{"formula": "Ge3Si8C", "sg": "No. 8", "case": "-3% uniaxial strain along [100]", "xc": "GGA-PBEsol", "volume per atom [Å^3/atom]": 19.5}
{"formula": "Ga2ZnTi", "sg": "No. 123", "case": "+1.5% uniaxial strain along [001]", "xc": "GGA-PBEsol", "density of states within about 0.2 eV of the Fermi energy [states/eV per atom]": 0.308, "⟨vF⟩ [10⁵ m/s]": 6.337}